Computed values

| Formula | Space group | System | Method | Remark | Result | experiment |
|---|---|---|---|---|---|---|
| Rb2TeBr6 (rubidium hexabromotellurate(IV)) | No. 225 | - | r2SCAN | - | mean electronic relative permittivity 3.784; long-wavelength refractive index (mean over directions) 1.945; birefringence (extraordinary less ordinary index) 0.000 | - |
| Fe3Co3LiSi2Ge2 | No. 160 | - | rSCAN | doubtful: it includes the strain energy of another functional's geometry | energy of mixing from LiCo3Fe3Ge4 and LiCo3Fe3Si4 in the R3m structure 7.59 meV/atom | - |
| SnBiSbTe4 | R3m | - | LDA | - | volume 31.8 Å³/atom | - |
| Nb4P4Se3S | No. 5 | - | PET-MAD-S 1.6 (machine-learned potential) | - | formation energy -0.86 eV/atom | - |
| NbTaPdSe6 | No. 8 | Sb dopant on a Se site (site 1 of 6), site fraction 1/30 | SevenNet-0 (machine-learned potential) | doubtful: it includes the strain energy of another functional's geometry | substitution energy 0.87 eV | - |
| PtSn3Se7S | No. 8 | - | PET-OMat-S (machine-learned potential) | - | bulk modulus 31 GPa | - |
| Cu2Mn(0001) surface | No. 164 | thickness t = 18.7 Å | PBE | doubtful | density of states within about 0.2 eV of the Fermi level 1.222 states/eV per atom | - |
| ordered Sn0.5Ge0.5F2 | No. 20 | - | PBE | - | mean electron effective mass 0.84 m_e | - |
| MoSi3C4(11-20) surface | No. 156 | thickness t = 6.2 Å | PBEsol | - | mean distance to the nearest neighbour 1.839 Å; distance between the film's outermost nuclei 4.821 Å; shortest distance between two atoms 1.775 Å | - |
| monoclinic ZrO2 | P21/c | - | TPSS | doubtful: it includes the strain energy of another functional's geometry | formation energy -3.52 eV/atom | formation enthalpy = -3.731 eV/atom (monoclinic) |
| GaInAl2O6 | No. 146 | - | PBEsol | - | elastic constant C44 97.82 GPa; highest zone-centre vibration of the computed cell 688.2 cm⁻¹; energy of mixing from In3GaO6 and Al3GaO6 in the R3 structure 29.36 meV/atom; Poisson's ratio (Hill average) 0.276; longitudinal speed of sound in a polycrystal 7.825 km/s; transverse speed of sound in a polycrystal 4.355 km/s | - |
| WMoTe4 | - | Br substituting for Te (next to 2 Mo and 1 W) in a sheet, 6.25% Br | HSE06 | - | calculated widest gap near the Fermi level 1.227 eV; calculated gap between filled and empty levels 0.000 eV | - |